DFT results

With PBEsol, we obtain for a neutral Ti-on-Ta antisite in TiTa2Mo5 (space group I4/mmm, tetragonal) (supercell size: 32 atoms, reference: pure elements) a defect formation enthalpy ΔHf of 0.18 eV.